First-principles data

At the PBEsol level, a triangular 6-atom Ru island on the (0001) surface of Ru (P63/mmc) (unreconstructed, one layer high on the crystal's own sites, 6×6 cell, bounded by B steps (triangular microfacets)) shows an energy lowering due to structural relaxation of 1.29 eV, an avg. in-island bond length ⟨d⟩ of 2.56 Å and an avg. height w.r.t. the clean terrace level of 1.98 Å.